Simulation summary

formula, symmetry, theory, D(E) averaged from about 0.2 eV below to about 0.2 eV above EF [states/eV per atom], mean magnitude of the group velocity on the Fermi surface [10⁵ m/s]
CuSr2, I4/mmm, HSE06, 0.887, 4.413